First-principles data

formula	space group	case	theory	remark	result
RuIr2NiAl4(110) slab	P4mm	10.5 Å slab	DFT-PBEsol	-	electronic density of states near the Fermi level (within about 0.2 eV) 0.435 states/eV per atom
LaRh2Zn5(010) slab	Immm	11.2 Å slab	r2SCAN+D3(BJ)	doubtful	electronic density of states near the Fermi level (within about 0.2 eV) 0.414 states/eV per atom
MgZr2Sn(100) slab	I4/mmm	8.6 Å slab	MS1	-	electronic density of states near the Fermi level (within about 0.2 eV) 0.874 states/eV per atom
La3Pd6Zn2Al(10-10) slab	P-3m1	9.8 Å slab	DFT-PBEsol	-	electronic density of states near the Fermi level (within about 0.2 eV) 0.569 states/eV per atom
Ag2Cu3(0001) slab	R-3m	10.7 Å slab	r2SCAN+SOC	-	electronic density of states near the Fermi level (within about 0.2 eV) 0.280 states/eV per atom
Ta4Pt5Zn(101) slab	P4/mmm	8.3 Å slab	DFT-r2SCAN	-	electronic density of states near the Fermi level (within about 0.2 eV) 0.622 states/eV per atom
Ca3Mg3In2Ga	-	(10-10) film, about 14 Å thick (on the ordered crystal's own axes)	HISS	doubtful	electronic density of states near the Fermi level (within about 0.2 eV) 0.418 states/eV per atom
RhCu2Al3	P-3m1	(11-20) surface, 6.3 Å film	DFT-HSE06	-	electronic density of states near the Fermi level (within about 0.2 eV) 0.311 states/eV per atom
Au2Al(110) slab	Fm-3m	8.5 Å slab	HSE03	-	electronic density of states near the Fermi level (within about 0.2 eV) 0.318 states/eV per atom
Rh3Sn4(100) slab	C2/m	6.3 Å slab	DFT-HSE06	-	electronic density of states near the Fermi level (within about 0.2 eV) 0.421 states/eV per atom
Ta2V2CN3(11-20) slab	P3m1	4.7 Å slab	HSE12	-	electronic density of states near the Fermi level (within about 0.2 eV) 0.158 states/eV per atom
LaNi4Si2	I4/mcm	(101) surface, 10.3 Å film	DFT-PBEsol	-	electronic density of states near the Fermi level (within about 0.2 eV) 0.707 states/eV per atom
K2TcCl6	-	(111) thin film, approximately 11 Å thick, with Cs on the outermost K sites	DFT (LDA)	-	electronic density of states near the Fermi level (within about 0.2 eV) 1.271 states/eV per atom
YZrP2(10-10) slab	R-3m	11.0 Å slab	SOGGA	-	electronic density of states near the Fermi level (within about 0.2 eV) 0.519 states/eV per atom
HfTiZnGa(100) slab	I-4m2	4.1 Å slab	DFT (LDA)	-	electronic density of states near the Fermi level (within about 0.2 eV) 1.965 states/eV per atom
MgPdF4	-	(010) thin film, thickness ≈ 13 Å, indexed as {110} in the underlying tetragonal cell, H substituted for the outermost F	SG4	-	electronic density of states near the Fermi level (within about 0.2 eV) 0.676 states/eV per atom
Zr3PtNi2Zn3	P-62m	(10-10) surface, 6.0 Å film	DFT-PBEsol	-	electronic density of states near the Fermi level (within about 0.2 eV) 1.087 states/eV per atom
Ba3Au3Ag2	Cmcm	(010) surface, 11.6 Å film	DFT-PBEsol	-	electronic density of states near the Fermi level (within about 0.2 eV) 0.483 states/eV per atom
Hf2Ir(100) slab	I4/mmm	6.5 Å slab	DFT (LDA)	-	electronic density of states near the Fermi level (within about 0.2 eV) 1.004 states/eV per atom
RhAu8	I4/mmm	(001) surface, 6.1 Å film	DFT-PBEsol	-	electronic density of states near the Fermi level (within about 0.2 eV) 0.655 states/eV per atom
Ti3AgS6	R-3	-	r2SCAN+D3(BJ)-ATM	-	electronic density of states near the Fermi level (within about 0.2 eV) 0.422 states/eV per atom
Sr3AgIn(001) slab	Cmcm	8.5 Å slab	DFT-r2SCAN	-	electronic density of states near the Fermi level (within about 0.2 eV) 0.861 states/eV per atom
Pd3AuCu	C2/c	-	MS-PBEl	-	electronic density of states near the Fermi level (within about 0.2 eV) 1.049 states/eV per atom
HfNi7As2(100) slab	I4/mmm	7.4 Å slab	DFT-r2SCAN	-	electronic density of states near the Fermi level (within about 0.2 eV) 0.738 states/eV per atom
Be2Hf(11-20) slab	P6/mmm	3.8 Å slab	DFT-r2SCAN	-	electronic density of states near the Fermi level (within about 0.2 eV) 1.005 states/eV per atom
Mn2FeCo(11-20) slab	R3m	4.9 Å slab	DFT-PBEsol	doubtful: the cells may be in different spin or electronic states, so their differences needn't come from the stated change	electronic density of states near the Fermi level (within about 0.2 eV) 1.417 states/eV per atom; spin polarization P close to the Fermi level -9.23 %
Rh2Ni3	-	(0001) thin film, roughly 10 Å in thickness, a {111} face of the cubic parent, outermost nickel substituted with platinum	PBEsol+SOC	-	electronic density of states near the Fermi level (within about 0.2 eV) 1.460 states/eV per atom
ordered YPt2In0.5Al0.5	-	(10-10) thin film, approximately 8 Å thick, with Ni on the outermost Pt sites	DFT-HSE06	-	electronic density of states near the Fermi level (within about 0.2 eV) 0.480 states/eV per atom
Pd3Se2	R32	(0001) surface, 10.4 Å film	DFT-r2SCAN	-	electronic density of states near the Fermi level (within about 0.2 eV) 0.691 states/eV per atom
Zr4FeGa(110) slab	P4/mcc	4.6 Å slab	DFT-PBEsol	-	electronic density of states near the Fermi level (within about 0.2 eV) 1.199 states/eV per atom
WCoGe(10-10) slab	P-62m	10.4 Å slab	DFT-HSE06	doubtful: the cells may differ in a second way, such as a distortion that only some of them made, so their differences needn't come from the stated change	electronic density of states near the Fermi level (within about 0.2 eV) 0.342 states/eV per atom; spin polarization P close to the Fermi level -11.88 %; highest spin magnetic moment among all atomic sites 1.830 μB
BaSrRhO3(100) slab	C2/m	19.6 Å slab	DFT-PBEsol	-	electronic density of states near the Fermi level (within about 0.2 eV) 0.352 states/eV per atom